DFT results

With HSE06 + spin-orbit coupling, we obtain for electron carriers in monoclinic molybdenum dibromide dioxide (MoO2Br2) in Cc, no. 9 a highest power factor normalised by the relaxation time at room temperature of 8.3 ×10¹⁰ W/(m K² s), a highest power factor normalised by the relaxation time at 600 K of 23 ×10¹⁰ W/(m K² s) and a highest power factor normalised by the relaxation time at 900 K of 42 ×10¹⁰ W/(m K² s). Calculations on valence-band holes in cubic TlPd3O4 in Fm-3m, no. 225 with r2SCAN + spin-orbit coupling (remark: The undoped crystal's own electrons and holes change the coefficient by 10 μV/K or more up to 10¹⁸ per cm³ at 900 K, and the second set's often at heavier doping and lower temperature too. Those values hang on the gap, and on giving electrons and holes the same relaxation time. r2SCAN usually makes a gap too narrow. HSE06 gives these bands a gap of 1.96 eV) yield a highest power factor normalised by the relaxation time at room temperature of 9.5 ×10¹⁰ W/(m K² s), a highest power factor normalised by the relaxation time at 600 K of 18 ×10¹⁰ W/(m K² s) and a highest power factor normalised by the relaxation time at 900 K of 21 ×10¹⁰ W/(m K² s). With r2SCAN + spin-orbit coupling, we obtain for valence-band holes in CuPt-ordered In0.5Ga0.5As in R3m, no. 160 (remark: The undoped crystal's own electrons and holes change the coefficient by 10 μV/K or more up to 10¹⁸ per cm³ at 300 K, up to 10¹⁹ at 600 K and up to 10¹⁹ at 900 K, and the second set's often at heavier doping and lower temperature too. Those values, of which some even have their sign reversed, hang on the gap, and on giving electrons and holes the same relaxation time. r2SCAN usually makes a gap too narrow. HSE06 gives these bands a gap of 0.38 eV) a highest power factor normalised by the relaxation time at room temperature of 6.8 ×10¹⁰ W/(m K² s), a highest power factor normalised by the relaxation time at 600 K of 24 ×10¹⁰ W/(m K² s) and a highest power factor normalised by the relaxation time at 900 K of 46 ×10¹⁰ W/(m K² s). With HSE06 + spin-orbit coupling, we obtain for valence-band holes in monoclinic YSbSe3 in P21/m, no. 11 a highest power factor normalised by the relaxation time at room temperature of 4.3 ×10¹⁰ W/(m K² s), a highest power factor normalised by the relaxation time at 600 K of 10 ×10¹⁰ W/(m K² s) and a highest power factor normalised by the relaxation time at 900 K of 17 ×10¹⁰ W/(m K² s). With r2SCAN + spin-orbit coupling, we obtain for valence-band holes in orthorhombic Ba5As2OS in Cmc21, no. 36 (remark: The undoped crystal's own electrons and holes change the coefficient by 10 μV/K or more up to 10¹⁸ per cm³ at 900 K, and the second set's often at heavier doping and lower temperature too. Those values hang on the gap, and on giving electrons and holes the same relaxation time. r2SCAN usually makes a gap too narrow. HSE06 gives these bands a gap of 1.12 eV) a highest power factor normalised by the relaxation time at room temperature of 3.9 ×10¹⁰ W/(m K² s), a highest power factor normalised by the relaxation time at 600 K of 8.3 ×10¹⁰ W/(m K² s) and a highest power factor normalised by the relaxation time at 900 K of 12 ×10¹⁰ W/(m K² s). With r2SCAN + spin-orbit coupling, we obtain for electron carriers in tetragonal ReGaSi in P4/nmm, no. 129 (remark: The undoped crystal's own electrons and holes change the coefficient by 10 μV/K or more up to 10¹⁸ per cm³ at 300 K, up to 10¹⁹ at 600 K and up to 10²⁰ at 900 K, and the second set's often at heavier doping and lower temperature too. Those values hang on the gap, and on giving electrons and holes the same relaxation time. HSE06 gives these bands a gap of 0.63 eV) a highest power factor normalised by the relaxation time at room temperature of 18 ×10¹⁰ W/(m K² s), a highest power factor normalised by the relaxation time at 600 K of 51 ×10¹⁰ W/(m K² s) and a highest power factor normalised by the relaxation time at 900 K of 85 ×10¹⁰ W/(m K² s). Calculations on electrons in skippenite (Bi2TeSe2) in R-3m with HSE06 + spin-orbit coupling yield a highest power factor normalised by the relaxation time at room temperature of 1.8 ×10¹⁰ W/(m K² s), a highest power factor normalised by the relaxation time at 600 K of 5.8 ×10¹⁰ W/(m K² s) and a highest power factor normalised by the relaxation time at 900 K of 13 ×10¹⁰ W/(m K² s). With HSE06 + spin-orbit coupling, we obtain for electron carriers in triclinic ordered SnSe1.5S0.5 in P-1, no. 2 a highest power factor normalised by the relaxation time at room temperature of 8.4 ×10¹⁰ W/(m K² s), a highest power factor normalised by the relaxation time at 600 K of 23 ×10¹⁰ W/(m K² s) and a highest power factor normalised by the relaxation time at 900 K of 38 ×10¹⁰ W/(m K² s). Calculations on valence-band holes in monoclinic K2CdP2O7 in C2/c, no. 15 with r2SCAN + spin-orbit coupling yield a highest power factor normalised by the relaxation time at room temperature of 6.1 ×10¹⁰ W/(m K² s), a highest power factor normalised by the relaxation time at 600 K of 12 ×10¹⁰ W/(m K² s) and a highest power factor normalised by the relaxation time at 900 K of 14 ×10¹⁰ W/(m K² s). With r2SCAN + spin-orbit coupling, we obtain for valence-band holes in β-tellurium trioxide a highest power factor normalised by the relaxation time at room temperature of 22 ×10¹⁰ W/(m K² s), a highest power factor normalised by the relaxation time at 600 K of 41 ×10¹⁰ W/(m K² s) and a highest power factor normalised by the relaxation time at 900 K of 48 ×10¹⁰ W/(m K² s). Calculations on electrons in Sb4Se3S3 in Pmc21 with HSE06 + spin-orbit coupling yield a highest power factor normalised by the relaxation time at room temperature of 11 ×10¹⁰ W/(m K² s), a highest power factor normalised by the relaxation time at 600 K of 21 ×10¹⁰ W/(m K² s) and a highest power factor normalised by the relaxation time at 900 K of 27 ×10¹⁰ W/(m K² s). Calculations on electrons in TlAlF4 in C2/c with r2SCAN + spin-orbit coupling yield a highest power factor normalised by the relaxation time at room temperature of 15 ×10¹⁰ W/(m K² s), a highest power factor normalised by the relaxation time at 600 K of 36 ×10¹⁰ W/(m K² s) and a highest power factor normalised by the relaxation time at 900 K of 61 ×10¹⁰ W/(m K² s). With HSE06 + spin-orbit coupling, we obtain for electron carriers in orthorhombic CdC2H3PO3·H2O in Pmn21, no. 31 a (S²σ/τ)_max at room temperature subject to abs(S) ≥ 100 μV/K of 7.6 ×10¹⁰ W/(m K² s). Calculations on holes in Ag2IF·H2O in P21 with HSE06 + spin-orbit coupling yield a highest power factor normalised by the relaxation time at room temperature of 8.2 ×10¹⁰ W/(m K² s), a highest power factor normalised by the relaxation time at 600 K of 16 ×10¹⁰ W/(m K² s) and a highest power factor normalised by the relaxation time at 900 K of 21 ×10¹⁰ W/(m K² s). With r2SCAN + spin-orbit coupling, we obtain for electron carriers in rhombohedral Mg3WO6 in R-3, no. 148 (remark: The electrons are so heavy that they may hop rather than move in bands, which the calculation assumes) a highest power factor normalised by the relaxation time at room temperature of 13 ×10¹⁰ W/(m K² s), a highest power factor normalised by the relaxation time at 600 K of 15 ×10¹⁰ W/(m K² s) and a highest power factor normalised by the relaxation time at 900 K of 13 ×10¹⁰ W/(m K² s). With HSE06 + spin-orbit coupling, we obtain for electron carriers in orthorhombic zinc diphosphide (ZnP2) in Pna21, no. 33 a highest power factor normalised by the relaxation time at room temperature of 9.8 ×10¹⁰ W/(m K² s), a highest power factor normalised by the relaxation time at 600 K of 27 ×10¹⁰ W/(m K² s) and a highest power factor normalised by the relaxation time at 900 K of 44 ×10¹⁰ W/(m K² s).